When trigonal K3Na(TeO3)2 (P-3) is calculated with r2SCAN+rVV10, the energy of formation is -1.7 eV per atom.

We ran r²SCAN on K4Ta3NbO12 (Amm2) and found that its density is 6.39 g/cm³ and its cohesive energy is 6.28 eV/atom.

When PuMo6S8 (R-3) is calculated with r²SCAN, the largest atomic moment is 4.75 μB, the magnetisation is 0.00 T, the size of the spin polarisation at Fermi level is 0.00 % and the lead of parallel spins over the best other order is -96 meV per magnetic atom.

When rhombohedral Y4Al3Cr3F30 (R-3) is calculated with r²SCAN, the energy of formation is -3.8 eV per atom.

When monoclinic K3HgInTeS3 (P21/c) is calculated with HSE06 with spin-orbit coupling, the band gap with spin-orbit coupling in HSE06 is 2.23 eV, the spin splitting at the valence edge in HSE06 is 0.000 meV, the linear coefficient of the valence edge's spin splitting in HSE06 is 0.00 eV Å, the share of Rashba's pattern in the valence edge's spins in HSE06 is 0.00 %, the spin splitting at the conduction edge in HSE06 is 0.000 meV and the linear coefficient of the conduction edge's spin splitting in HSE06 is 0.00 eV Å.

When VSe2 (Pnnm) is calculated with HSE06, the computed least direct gap is 1.64 eV.

Measurements on Nb2O5 (phase not stated) find a formation enthalpy of -1903.3 kJ/mol, or -2.8181 eV/atom. When tetragonal Nb2O5 (P41212) is calculated with r²SCAN, the energy of formation is -2.9 eV per atom.

We ran HSE06 on UO2(SO4) (C2/m) and found that its computed band gap is 4.1 eV.

We ran r²SCAN on the (100) surface of Sc5Ge4 (Pnma) and found that its surface energy is 1.4 J/m².

We ran r²SCAN on orthorhombic W3MoAl8 (C222) and found that its root-mean-square Fermi velocity is 4.06 10⁵ m/s, its plasma frequency along a is 3.48 eV, its plasma frequency along b is 3.55 eV and its plasma frequency along c is 3.22 eV.

When rhombohedral Hf6Pd2CuAl3 (R-3m) is calculated with r²SCAN, the energy of formation is -0.5 eV per atom.

When Zr15Co13Bi15 (Imm2) is calculated with r²SCAN, the net moment is 0.0 μB per atom.